First-principles data

formula; space group; method; result
orthorhombic C11H8N2; Fdd2; r²SCAN + spin-orbit coupling; "valence spin splitting 0.00 meV; conduction spin splitting 0.00 meV"
orthorhombic Pb8O3(B2O5)(BO3)2; Aea2; r²SCAN + spin-orbit coupling; "valence spin splitting 0.00 meV; conduction spin splitting 25 meV; conduction spin splitting coefficient α 0.26 eV Å"
triclinic C16H9MnO6; P-1; r²SCAN + spin-orbit coupling; "valence spin splitting 0.00 meV; valence spin splitting coefficient α 0.00 eV Å; conduction spin splitting 0.00 meV; conduction spin splitting coefficient α 0.00 eV Å"
rhombohedral Rb4CdBr6; R-3c; r²SCAN + spin-orbit coupling; "valence spin splitting 0.00 meV; valence spin splitting coefficient α 0.00 eV Å; conduction spin splitting 0.00 meV; conduction spin splitting coefficient α 0.00 eV Å"
CaRhIO6; P-31c; r²SCAN + spin-orbit coupling; "valence spin splitting 0.00 meV; valence spin splitting coefficient α 0.00 eV Å; conduction spin splitting 0.00 meV; conduction spin splitting coefficient α 0.00 eV Å"
orthorhombic CsTlAg2Br4; I222; r²SCAN + spin-orbit coupling; "valence spin splitting 0.00 meV; valence spin splitting coefficient α 0.08 eV Å; conduction spin splitting 0.00 meV; conduction spin splitting coefficient α 0.05 eV Å"
tetragonal Rb2BaH4; I-42d; r²SCAN + spin-orbit coupling; "valence spin splitting 0.00 meV; conduction spin splitting 1 meV"
orthorhombic La2Zn2O5; Pnma; r²SCAN + spin-orbit coupling; "valence spin splitting 0.00 meV; valence spin splitting coefficient α 0.00 eV Å; conduction spin splitting 0.00 meV; conduction spin splitting coefficient α 0.00 eV Å"